First-principles data

crystal	space group	case	method	remark	result
monoclinic TaBiBa2O6	-	N at the O position, lattice site 8j, frac. coords. 0.03 0.27 0.31, grown under conditions where the defect forms most readily	r2SCAN with HSE06 band edges	The perfect crystal gains by a distortion that a defect or a carrier set off in another calculation, so it is probably unstable at 0 K, and these numbers are for the undistorted form	energy of formation for net charge -1 with the electron chemical potential at the VBM 4.18 eV
wurtzite AlN	P6_3mc	Na at the Al position, at the chemical potential limit most favorable to the defect	r2SCAN with HSE06 band edges	further charges may be stable	energy of formation for net charge -1 with the electron chemical potential at the VBM 6.72 eV; energy of formation for net charge -2 with the electron chemical potential at the VBM 8.99 eV